Calculated properties

At the r²SCAN level, neutral Li on the Mo site (Li_Mo) in layered LiMoO2 in R-3m, No. 166 (28-atom supercell, elemental reference states) shows a formation energy of -3.23 eV. At the r²SCAN+SOC level, a neutral Ag vacancy in AgZn5Ga4 in R-3m (40-atom cell, from the pure elements) (remark: doubtful: it includes the strain energy of another functional's geometry) shows a formation energy of 0.90 eV. At the r²SCAN+D3(BJ)+SOC level, the neutral Nb vacancy (V_Nb) (site 3 of 5) in Nb14WZn in P4/mmm, No. 123 (32-atom supercell, elemental reference states) (remark: doubtful: it includes the strain energy of another functional's geometry) shows a formation energy of 2.55 eV. According to PET-MAD-S 1.6 (machine-learned potential), neutral Zr on the Sn site (Zr_Sn) (site 1 of 2) in Au4Hf2ZrSn4 in I-42m, No. 121 (33-atom supercell, elemental reference states) has a formation energy of 1.93 eV. According to LAK, a neutral Ru-on-Al antisite in Hf6RuAl2 in P-62m (27-atom cell, from the pure elements) (remark: doubtful: it includes the strain energy of another functional's geometry) has a formation energy of 0.70 eV. According to HSE, neutral Ge on the Si site (Ge_Si) in ordered Ge0.8Si0.2 in I41/amd, No. 141 (50-atom cell, Si-rich growth conditions) (remark: doubtful: it includes the strain energy of another functional's geometry) has a formation energy of -0.05 eV. At the GGA-PBEsol level, the neutral Te vacancy (V_Te) (site 4 of 6) in In6GaTe6Se in Cm, No. 8 (42-atom supercell, elemental reference states) (remark: doubtful) shows a formation energy of 1.18 eV. At the SevenNet-l3i5 (machine-learned potential) level, a neutral K vacancy in K2CdN12 in C2/m (45-atom cell, from the pure elements) shows a formation energy of 3.16 eV.